With r2SCAN meta-GGA, we obtain for the (11-20) surface of NiAs-type NiBi [P63/mmc] (8.2 Å film) a theoretical band gap of 0.00 eV. Measurements on bulk NiBi (B8_1, P63/mmc) find a band gap of 0 eV (a metal, no gap).